First-principles data

When AuHg$_{4}$In$_{2}$LiS$_{8}$ in Pm is calculated with MACE-MPA-0 (machine-learned potential) (remark: doubtful: the cell and its end members may not have kept one structure), the E$_{mix}$ (ref. LiHg$_{2}$InS$_{4}$ and AuHg$_{2}$InS$_{4}$, both Pmn21) is 0.153 meV per atom.